Simulation summary

ferroelectric LiTaO3, iron-on-tantalum substitution (Fe_Ta) by DD-RSH-CAM → distance from the Fe atom to its nearest neighbour, O (charge +1) 1.93 Å, displacement of the Fe atom from the lattice site (charge +1) 0.30 Å, distance from the Fe atom to its nearest neighbour, O (charge 0) 1.93 Å, displacement of the Fe atom from the lattice site (charge 0) 0.24 Å, distance from the Fe atom to its nearest neighbour, O (charge -2) 1.96 Å, displacement of the Fe atom from the lattice site (charge -2) 0.00 Å
Co(CH2CHCH)(a) → Co(a) + CH2CHCH(a) on the (110) face of CoSi2 exposing both Co and Si by optB88-vdW//rev-vdW-DF2 (remark: the same calculation in rev-vdW-DF2 missed its lab check; the barrier may be far too high, as the top wasn't joined to the reactant; no saddle, as the path falls straight to the products) → energy of the proposed path's top above the adsorbed reactant 0.38 eV
zinc-blende ZnS(110) slab bearing two intact H2S, one SH and one H for every three surface Zn atoms, band of the bend of SH bonded to Zn (one mode per cell) at the reacting site before the step S-H* + MoO2Cl2 → S-MoO2Cl* + HCl, cell area 1.2 nm² by rev-vdW-DF2 → harmonic wavenumber 568 cm-1
gaseous GaHEt2, name: diethylhydridogallium by binary-encounter-Bethe (BEB) theory on G0W0 levels//ωB97X-D3(BJ) (remark: not checked against measurements) → total electron-impact ionization cross section at 70 eV 16.0 Å², total electron-impact ionization cross section at 100 eV 15.5 Å², total electron-impact ionization cross section at 200 eV 12.3 Å², total electron-impact ionization cross section at 500 eV 7.42 Å², total electron-impact ionization cross section at 1000 eV 4.59 Å²